First-principles data

r2SCAN predicts that an In atom (bonded to 5 O; 2.57 Å from the defect) at interstitial H (charge -1; as a hydroxyl; nearest metals In at 2.5 Å, Zn at 2.6 Å, In at 2.6 Å, Ga at 2.8 Å and Zn at 2.8 Å) in non-crystalline InGaZnO4 formed by cooling at 3 kelvin per picosecond (remark: not checked against measurements; a learned potential made the glass; it may ionize in a larger cell; metals trap two of the electrons, and in HSE06 such forms are almost never as stable as charge +1; without the cell's charged background, about 0.2 eV higher per unit of positive charge; with the core hole its sign may differ) has an initial-state ΔBE(In 1s) vs. the In mean in the defect-free film of 0.26 eV and an In 1s binding energy shift in the initial-state approximation, relative to the same atom without the defect of 0.49 eV.